Computed values

formula  case  method  remark  shortest bond from adsorbate Se to surface Ni [Å]
H2Se on unpassivated NiAl(110)  molecularly adsorbed at 1.08 per nm²  RPBE  at best metastable, as a reacted form is lower in r2SCAN+rVV10  2.51
clean NiSi(010) with adsorbed H2Se, face indexed in Pnma with b the shortest axis  molecularly adsorbed at 0.89 per nm²  vdW-DF2  the thin slab distorts; the surface is metastable, as it has a lower form; at best metastable, as a reacted form is lower in r2SCAN+rVV10  2.66